| compound | symmetry | functional | result |
|---|---|---|---|
| MgCdSi₂P₄ | I4̄ | PET-OMat-S (machine-learned potential) | ΔE_f -0.3 eV/atom |
| MgLa2FeS6 | R-3 | PBEsol | volume 20 A^3/atom |